With DFT (r2SCAN), we obtain for an O atom (bonded to 3 In; to 3 In and 1 Zn without the defect; 1.82 Å from the defect) at an O vacancy (charge +2; the missing O was bonded to 2 In and 1 Zn; nearest metals In at 2.0 Å, In at 2.1 Å, Zn at 2.3 Å, Ga at 3.1 Å and Zn at 3.2 Å) in amorphous InGaZnO4 of low density (5.24 g/cm³) (remark: not checked against measurements; a learned potential made the glass; includes a lasting rearrangement of the glass; without the cell's charged background, about 0.2 eV higher per unit of positive charge; with the core hole its sign may differ) an O 1s BE shift (initial state only) vs. mean O BE of the defect-free film of 0.04 eV and an O 1s BE shift (initial state only, same atom, defective minus pristine) of 0.33 eV.